Task: estimate the r2SCAN result for ScGeNbO$_6$ [P4$_2$nm, #102].
Answer: max. phonon frequency 829 cm^-1, average phonon frequency ⟨ω⟩ 392 cm^-1, first-moment Debye temperature 753 K, largest phonon band gap 0 cm^-1, phonon zero-point energy E$_{ZP}$ 73.0 meV atom⁻¹ and specific isochoric heat capacity c$_v$ at T = 298 K 0.538 J g⁻¹ K⁻¹

Task: estimate the r2SCAN with spin–orbit coupling result for electrons as charge carriers in ZnGa$_2$Te$_2$S$_2$ [P1, #1].
Answer: max. power factor/τ (Seebeck magnitude ≥ 100 μV/K, T = 300 K) 8.4 ×10¹⁰ W/(m K² s)

Q: What does HSE06 with spin–orbit coupling give for free holes in Sr$_5$Sb$_3$F [I4/mcm, #140]?
A: The max. power factor/τ (Seebeck magnitude ≥ 100 μV/K, T = 600 K) is 9.1 ×10¹⁰ W/(m K² s).

Q: What does HSE06 give for K$_4$UO$_5$ [P$\bar{1}$, #2]?
A: The clamped-ion dielectric permittivity ε(∞) is 2.90, the RI is 1.70, the birefringence Δn is 0.075, the normal-incidence reflectance below the band gap is 0.068 and the electronic polarizability volume is 16.6 Å³ per formula unit.

Q: What does r2SCAN give for lithium orthogermanate [Cmcm, #63] (absolute temperature 300 K)?
A: The phonon thermal conductivity (κ$_{ph}$) is 10 W m-1 K-1, the phonon thermal conductivity of the isotopically pure crystal is 11 W m-1 K-1, the κ$_{ph}$ with boundary scattering for 100 nm grains is 7.0 W m-1 K-1, the phononic thermal diffusivity is 3.4 mm²/s, the isochoric volumetric heat capacity is 3.05 MJ/(m³ K) and the heat-capacity-weighted anharmonic phonon linewidth as a percentage of frequency is 2.0.

Q: What does r2SCAN+U give for garnet-type Na$_3$Li$_3$Fe$_2$F$_{12}$ (remark: without LO-TO splitting)?
A: The highest phonon wavenumber at q = 0 (without LO–TO splitting) is 620 cm^-1.

Task: estimate the PBEsol with spin–orbit coupling result for LuAu4 [I4/m].
Answer: resistivity at 300 K with current parallel to a 11 uOhm cm and c-axis resistivity at 300 K 10 uOhm cm

Task: estimate the r2SCAN result for orthorhombic sodium tetrahydroborate.
Answer: Na-projected mean phonon frequency 129 cm^-1, B-projected mean phonon frequency 559 cm^-1 and H-projected mean phonon frequency 1305 cm^-1

Q: What does r2SCAN give for AuV$_3$O$_9$ [C2/c, #15] (remark: without LO-TO splitting)?
A: The highest phonon wavenumber at q = 0 (without LO–TO splitting) is 1059 cm^-1.

Task: estimate the r2SCAN+rVV10 and PBEsol result for La$_2$I$_5$ [P2$_1$/m, #11].
Answer: position of the strongest infrared absorption band 118 cm^-1, absolute infrared intensity of the most intense band 195 km/mol, sum of IR intensities 617 km/mol and highest polar longitudinal optical phonon frequency 158 cm^-1

Task: estimate the r2SCAN+U result for double perovskite Sr$_2$FeSbO$_6$ [P2$_1$/c, #14] (absolute temperature 300 K).
Answer: phonon frequency below which 50% of the heat is carried 84 cm^-1 and phonon frequency below which 90% of the heat is carried 327 cm^-1

Task: estimate the r2SCAN+U result for Ca$_6$Ni$_5$O$_{15}$ [P2$_1$, #4] (absolute temperature 300 K).
Answer: median group velocity of heat-carrying phonons along the direction of lowest thermal conductivity 2.3 km/s and median lifetime of the phonons responsible for heat conduction along the hardest heat-flow direction 6.8 ps